Simulation summary

The (1 1 0) surface of NiIrO4 (nickel iridium oxide) (P2/c) was studied in r2SCAN meta-GGA, where its surface energy per unit area equals 1.07 J m-2.

In2GeSe (R-3m) was studied in r²SCAN+rVV10, where its magnetization M equals 0.00 μB per atom.

Within r²SCAN+U, CaBiCrO5 (calcium bismuth chromium oxide) (Pbca) is found to have a mean atomic volume of 14.6 Å³ per atom.

rhombohedral molybdenum disulphide was studied in r²SCAN+rVV10, where its ρ equals 4.92 g/cc, its ΔE vs. competing phases equals -257 meV atom⁻¹ and its cohesive energy equals 5.02 eV atom⁻¹. When it is measured, the density is 5.0098 g/cm³ (3R, single crystal). When MoS2 (P63/mmc) is measured, the cohesive energy is 5.18 eV per atom.

Within r2SCAN meta-GGA, the (1 1 1) surface of TiPdGe (titanium palladium germanide) (Pnma) is found to have a work function φ of 4.25 eV.

Y9Sb5O5 (P4/n) was studied in r²SCAN+rVV10, where its bulk modulus equals 88 GPa.

Na2Sm2Ti3O10 (I4/mmm) was studied in r2SCAN meta-GGA, where its ΔEf equals -3.26 eV atom⁻¹.

Within DFT (PBEsol), Pd2Bi intermetallic (I4/mmm) is found to have a ρ of 12.92 g/cc, a ΔE vs. competing phases of 24 meV atom⁻¹ and an electronic density of states at the Fermi level N(EF) of 0.42 per eV per atom.

HfTa2C3 (hafnium tantalum carbide) (P-3m1) was studied in DFT (PBEsol), where its magnetization M equals 0.00 μB per atom.

Within r²SCAN+rVV10, ZrAsS (Immm) is found to have a mean atomic volume of 19.2 Å³ per atom.

LiNiFeO4 (lithium nickel iron oxide) (C2/c) was studied in r²SCAN+U, where its magnetization M equals 0.00 μB per atom.

Within DD-RSH-CAM, Bi2SnTe4 (bismuth tin telluride) (R-3m) is found to have a calculated band gap energy Eg from DD-RSH-CAM of 0.52 eV.

Within HSE06 hybrid DFT, Sr2MoO5 (P1) is found to have a calculated E_gap of 3.50 eV.

TlInS2-III (P63/mmc) (gap: HSE06, wavelength: 589, thickness: 500) was studied in r²SCAN+rVV10 with independent particles and HSE06's gap, where absorption reaches 1 per μm (remark: by direct transitions alone, 1.23 eV above the indirect gap), where its photon energy at which the absorption coefficient reaches 1 μm⁻¹ equals 2.11 eV.

Ga4HgSb4Te (R3m) was studied in the study of doping limits (r²SCAN+rVV10, against HSE06's band edges), where its n-type doping limit below the conduction band minimum equals -0.01 eV, its p-type doping limit relative to the valence band maximum equals 0.22 eV and its doping limit (lesser of n-type and p-type) equals -0.01 eV.

NaGeSbO5 (C2/c) was studied in G0W0@r²SCAN, where its offset of the lowest direct bandgap above the fundamental bandgap in one-shot GW before excitonic corrections equals 0.00 eV.